{"compound": "α-gallium nitride", "system": "Fe–F complex (Fe_{Ga}–F_{i})", "method": "HSE06", "remark": "Fe_Ga–F_i can rearrange into a lower defect; F_i can rearrange into a lower defect", "binding energy of the complex ((Fe_{Ga}-F_{i})[0] from Fe_{Ga}[0] + F_{i}[0], isolated defects minus complex) [eV]": 0.47, "binding energy of the complex ((Fe_{Ga}-F_{i})[-] from Fe_{Ga}[0] + F_{i}[-], isolated defects minus complex) [eV]": 0.21}
{"compound": "alpha-calcium fluoride", "system": "La–O complex (La_{Ca}–O_{F})", "method": "HSE06", "remark": "the host may rearrange around La_Ca–O_F(+2); the host may rearrange around O_F(+2)", "binding energy of the complex (Fermi level at the host's own trapped hole's level, isolated defects minus complex) [eV]": -0.97}
{"compound": "diamond cubic Si", "space_group": "Fd-3m", "system": "Se on Si's site next to Sn on Si's site", "method": "r2SCAN", "binding energy of the complex ((Se_{Si}-Sn_{Si})[2+] from Se_{Si}[2+] + Sn_{Si}[0], isolated defects minus complex) [eV]": 0.35, "binding energy of the complex ((Se_{Si}-Sn_{Si})[+] from Se_{Si}[+] + Sn_{Si}[0], isolated defects minus complex) [eV]": 0.28, "binding energy of the complex ((Se_{Si}-Sn_{Si})[0] from Se_{Si}[0] + Sn_{Si}[0], isolated defects minus complex) [eV]": 0.23}
{"compound": "α-quartz SiO2", "space_group": "P3221", "system": "Al on Si's site next to Zr on Si's site", "method": "PBE0", "binding energy of the complex ((Al_{Si}-Zr_{Si})[0] from Al_{Si}[0] + Zr_{Si}[0], isolated defects minus complex) [eV]": 0.16, "binding energy of the complex ((Al_{Si}-Zr_{Si})[-] from Al_{Si}[-] + Zr_{Si}[0], isolated defects minus complex) [eV]": -0.14}